C6H7N5O4S [P-1]
functional: r²SCAN+rVV10
electron effective mass for density of states calculations: 11 m_e
300 K effective density of conduction-band states N_C: 8.5e+20 per cm³
energy separation to the next conduction band: 0.17 eV
m*_DOS,h: 21 m_e
N_V (300 K): 2.4e+21 per cm³
energy offset between the first and second valence bands: 0.01 eV

BaPdO2 [Cmcm]
functional: DFT (r2SCAN)
electron effective mass for density of states calculations: 5.1 m_e
300 K effective density of conduction-band states N_C: 2.9e+20 per cm³
energy separation to the next conduction band: 0.20 eV
effective mass of holes: 1.1 m_e
m*_DOS,h: 4.4 m_e
N_V (300 K): 2.3e+20 per cm³